Calculated properties

PET-OMat-S (machine-learned potential) gives tetragonal Ti4Co5Cu (No. 123) an E_form of -0.32 eV atom⁻¹.